crystal  system  method  remark  energy of formation at the most favourable site (charge -1, only the hydride included at -1) [eV]
interstitial hydrogen in amorphous InGaZnO4  simulation cell of 168 atoms, sample ID 5, Fermi level at the conduction band bottom, energies vs. ½H2  HSE06 (relaxed in HSE06)  a learned potential made the glass; not checked against measurements  0.43